Simulation summary

Compound  Symmetry  Functional  Result  experimental value
rhombohedral MoGaF₆  R3̄  r²SCAN+U+rVV10  density 4.74 g/cm³; energy above competing phases -6 meV/atom  -
hexagonal Al₂Zn₂CaGe₂  P6̄m2  r2SCAN meta-GGA  density 4.28 g/cm³; energy above competing phases 50 meV/atom; cohesive energy 3.15 eV/atom; states at Fermi level 0.09 per eV per atom  -
monoclinic InCsSe₂  C2/c  r²SCAN+rVV10  density 4.78 g/cm³; energy above competing phases -73 meV/atom; cohesive energy 3.36 eV/atom  -
monoclinic Co₄RbTe₄  C2/m  r2SCAN meta-GGA  density 5.92 g/cm³; energy above competing phases 118 meV/atom; cohesive energy 3.39 eV/atom; states at Fermi level 0.10 per eV per atom  -
Sn2Te5  R-3m  vdW-DF-cx  density 6.57 g/cm³; states at Fermi level 0.182 per eV per atom  -
CsCl-type AlRe  -  r2SCAN meta-GGA  density 12.60 g/cm³; cohesive energy 5.57 eV/atom; states at Fermi level 1.033 per eV per atom  -
rhombohedral Bi₃Se₄  R3̄m  optB86b-vdW  density 7.72 g/cm³; energy above competing phases 53 meV/atom; states at Fermi level 0.37 per eV per atom  -
Be2SnGeP4  P2221  r2SCAN meta-GGA  density 3.70 g/cm³; energy above competing phases 18 meV/atom; cohesive energy 3.84 eV/atom  -
rhombohedral GaGeCN  R3m  r2SCAN meta-GGA  density 6.00 g/cm³; energy above competing phases 213 meV/atom; cohesive energy 4.89 eV/atom  -
triclinic AlK₆O₃  P1̄  DFT (PBEsol)  density 1.36 g/cm³; energy above competing phases 41 meV/atom; states at Fermi level 0.30 per eV per atom  -
SnPo  Fm-3m  r²SCAN+rVV10  density 8.02 g/cm³; cohesive energy 3.10 eV/atom; states at Fermi level 0.013 per eV per atom  -
rhombohedral SnPb₆As₇  R3̄  r2SCAN meta-GGA  density 8.62 g/cm³; cohesive energy 2.88 eV/atom; states at Fermi level 0.398 per eV per atom  -
monoclinic Al₂TlAs₃  Cc  r²SCAN+rVV10  density 5.39 g/cm³; energy above competing phases 47 meV/atom; cohesive energy 3.54 eV/atom  -
NH4Al6(C3H6ON5)F20·H2O  P1  r²SCAN+rVV10  density 2.57 g/cm³; energy above competing phases 40 meV/atom; cohesive energy 4.84 eV/atom  -
monoclinic OsSiTe  P2₁/c  r²SCAN+rVV10  density 10.33 g/cm³; energy above competing phases 180 meV/atom; cohesive energy 5.44 eV/atom  -
orthorhombic BeBiSiBO₆  Pca2₁  r2SCAN meta-GGA  density 5.59 g/cm³; energy above competing phases 91 meV/atom; cohesive energy 5.82 eV/atom  -
cubic TaCu₃O₄  I23  r²SCAN+U  density 6.77 g/cm³; energy above competing phases 104 meV/atom  -
W5Be2Si  I4/mcm  r2SCAN meta-GGA  density 15.23 g/cm³; energy above competing phases -16 meV/atom; cohesive energy 6.71 eV/atom; states at Fermi level 0.41 per eV per atom  -
tetragonal AlC₂P  I4̄2d  r2SCAN meta-GGA  density 3.24 g/cm³; energy above competing phases 230 meV/atom; cohesive energy 5.69 eV/atom  -
Ca5SnGeTe3  Amm2  r2SCAN meta-GGA  density 4.20 g/cm³; energy above competing phases 41 meV/atom; cohesive energy 3.85 eV/atom; states at Fermi level 0.16 per eV per atom  -
BaLaInSe4  P21  r²SCAN+rVV10  density 5.45 g/cm³; energy above competing phases 59 meV/atom; cohesive energy 4.61 eV/atom  -
monoclinic Sn₃Ge₄Si  C2  r²SCAN+rVV10  density 5.32 g/cm³; energy above competing phases 38 meV/atom; cohesive energy 3.89 eV/atom  -
triclinic WTe₃O₉  P1  r²SCAN+rVV10  density 6.48 g/cm³; cohesive energy 4.62 eV/atom  -
monoclinic Ta₃CuO₈  C2/c  r2SCAN meta-GGA  density 7.47 g/cm³; cohesive energy 6.95 eV/atom  -
Mg3Ta3W2Au4  P4/mmm  r2SCAN meta-GGA  density 14.11 g/cm³; energy above competing phases 48 meV/atom; cohesive energy 5.21 eV/atom; states at Fermi level 0.53 per eV per atom  -
BSO4F  P3  r2SCAN meta-GGA  density 2.33 g/cm³; energy above competing phases 5 meV/atom; cohesive energy 4.92 eV/atom  -
cubic PbPtTi₆  Pm3̄  DFT (PBEsol)  density 8.65 g/cm³; energy above competing phases 7 meV/atom; states at Fermi level 1.16 per eV per atom  -
hexagonal TaMg₂ON₂  P6₃/mmc  r2SCAN meta-GGA  density 7.57 g/cm³; energy above competing phases 49 meV/atom; cohesive energy 5.82 eV/atom  -
hexagonal Mn₃Re₂Si  P6₃/mmc  r2SCAN meta-GGA  density 12.60 g/cm³; cohesive energy 5.06 eV/atom; states at Fermi level 0.50 per eV per atom  -
hexagonal GdB₂  P6/mmm  r2SCAN meta-GGA  density 7.96 g/cm³; energy above competing phases 64 meV/atom; cohesive energy 5.99 eV/atom; states at Fermi level 0.42 per eV per atom  density = 7.92 g/cm³ (hexagonal, theoretical density)
cubic RuP₃  Im3̄  r²SCANh  density 5.03 g/cm³; energy above competing phases 206 meV/atom  -
FeSbO4  P21/c  r²SCAN+U  density 6.01 g/cm³; energy above competing phases -81 meV/atom  FeSbO4 (rutile, P42/mnm): density = 6 g/cm³ (powder)